DFT results

CNb (P63/mmc) | PBE | density of states within about 0.2 eV of the Fermi level 0.481 states/eV per atom
KO2Sc (R-3m) | HSE06 | theoretical band gap 5.3 eV
Al2As2InP (P3m1), keeping the GaAl2PAs2 lattice | PBEsol+D3(BJ) | mean electron effective mass 0.32 electron masses
ScInN2 (P4/mmm), at 3 GPa | SCAN | mean electron effective mass 0.14 electron masses
CHfN3Ti3 (P4mm) | SevenNet-l3i5 (machine-learned potential) | lowest optical phonon at the zone centre (negative if imaginary) 120.1 cm⁻¹
AgAl5 (P2/m) | PBEsol | density of states within about 0.2 eV of the Fermi level 0.361 states/eV per atom | Drude plasma energy (mean over directions) 8.853 eV | resistivity times mean free path, ρλ (mean over directions) 7.679 10⁻¹⁶ Ω m²
B2 AgCd | MS2 | density of states within about 0.2 eV of the Fermi level 0.251 states/eV per atom | mean Fermi velocity 15.41 10⁵ m/s
GeSi (P-3m1), biaxial ε∥ = +2%, (0001) plane | PBEsol | elastic Debye temperature 428.8 K
LuO8V2Y (I-4m2) | PBEsol | birefringence (extraordinary less ordinary index) 0.203
rock salt NSc (Fm-3m), 1.5 GPa | PBEsol | Poisson's ratio (Hill average) 0.194 | longitudinal speed of sound in a polycrystal 10.06 km/s | transverse speed of sound in a polycrystal 6.198 km/s | elastic Debye temperature 912.4 K [experimental value: NSc (Fm-3m) at ambient pressure: Debye temperature 721 K]
LiScS2 (R-3m), at 8 GPa | MS2 | mean electron effective mass 0.45 electron masses
FeSi-type RuSi | PET-OMAD-S (machine-learned potential) (remark: without LO-TO splitting) | highest zone-center phonon frequency 434 cm⁻¹